* BaC2O4·2H2O in P21/c, neutral V_C, 4e site (0.21, 0.7, 0.42), under C-rich conditions: r2SCAN+rVV10 defect formation enthalpy ΔH_f 3.0 eV
* 4H-BaRuO3 in P63/mmc, (10-11) surface, ending in Ru over O: DFT (r2SCAN) vacuum work function 3.1 eV